Computed values

Crystal  Symmetry  Case  Method  Remark  Ionisation energy [eV]  measured
WMoS2Se2  Pm  sheet, 2 layers  r2SCAN+rVV10  doubtful  5.98  -
SbAs  R3m  (11-20) surface, 6.1 Å film  DFT-LDA  -  4.89  -
cubic cesium lithium chromate  F4̄3m  (110) slab, 14.5 Å slab  DFT (PBE)  doubtful  6.27  -
cubic aluminum nitride  F4̄3m  (110) slab, 7.7 Å slab  WC  -  5.52  AlN (P63mc): ionisation energy = 9.5 eV (air-exposed epitaxial film, unchanged after sputter and anneal, synchrotron ARUPS)
monoclinic MgSn₂O₃  C2/m  2D sheet, 2 layers thick  PBE+D3(BJ)  -  4.56  -
In3Al2GaP3As3  Cm  (010) surface, 12.3 Å film  r2SCAN meta-GGA  -  5.46  -
InGa3Se4  Cm  sheet, 2 layers  r2SCAN+D3(BJ)  doubtful  5.65  -
InScO3  C2/m  (100) surface, 5.8 Å film  DFT (PBE)  -  6.08  -
B1 magnesium sulfide  -  (001) slab, 5.2 Å slab  RPBE+D3  -  5.67  -
rock salt yttrium nitride  -  (001) slab, 22.1 Å slab  r2SCAN meta-GGA  -  3.35  -
orthorhombic Al₃P₂As  Imm2  (100) slab, 7.8 Å slab  revPBE+D3(BJ)  -  5.38  -
orthorhombic Sc₂TaNbO₈  Immm  (001) slab, 3.4 Å slab  r2SCAN meta-GGA  -  6.65  -
CdZnCl2Br2  Cm  sheet, 1 layer  SCAN  -  7.57  -
orthorhombic Ga₂AlN₃  Imm2  (010) slab, 9.5 Å slab  DFT (PBEsol)  -  5.93  -
HgZnS2  P3m1  (11-20) surface, 5.9 Å film  DFT (PBEsol)  -  5.99  -
monoclinic hafnia  -  (010) slab, 7.8 Å slab  HSE06@PBE  -  4.94  -
monoclinic SnGeSe₄  C2/m  2D sheet, 2 layers thick  PBEsol+D3(BJ)  -  5.55  -
PbSnS2  P21/m  sheet, 2 layers  DFT-LDA  -  4.31  -
rock salt magnesium oxide  -  (001) slab, 6.3 Å slab  r2SCAN meta-GGA  -  5.45  MgO (Fm-3m): ionisation energy = 9.1 eV (UPS)
rhombohedral BiSbTe₃  R3m  2D sheet, 1-layer slab  rev-vdW-DF2  -  5.30  -
orthorhombic titanium orthosilicate  Cmmm  (100) slab, 6.3 Å slab  DFT (PBE)  -  7.76  -
rutile GeO2  P42/mnm  (110) surface, 6.3 Å film  HSE06@PBE  -  9.47  -
LaYGeI2  R3m  sheet, 2 layers  DFT (PBE)  doubtful  4.46  -
R8 tin  R3̄  (112̄0) slab, hydrogen-terminated film, 12.7 Å thick  r2SCAN meta-GGA  -  4.47  -
rhombohedral cadmium metastannate  -  (0001) slab, 15.0 Å slab  DFT (PBEsol)  -  6.42  -
monoclinic Ge₂BiSb₃Te₈  Pm  2D sheet, 1-layer slab  DFT-LDA  doubtful  5.40  -
trigonal Ti₂NCl  P3̄m1  (101̄0) slab, 5.3 Å slab  DFT (PBEsol)  -  3.38  -
trigonal Ge₂Sn  P3̄m1  (112̄0) slab, hydrogen-terminated film, 8.6 Å thick  r2SCAN meta-GGA  -  4.64  -
orthorhombic K₂PtS₂  Immm  (010) slab, 6.9 Å slab  RPBE  -  3.81  -
rhombohedral As₃P  R3̄m  (101̄1) slab, 5.4 Å slab  HSEsol  -  4.42  -
orthorhombic Zn₂SeS  Pmn2₁  (100) slab, 7.8 Å slab  HSE06 hybrid DFT  -  6.67  -
BiGaO3  C2/m  (001) surface, 20.7 Å film  HSE06@PBE  -  5.95  -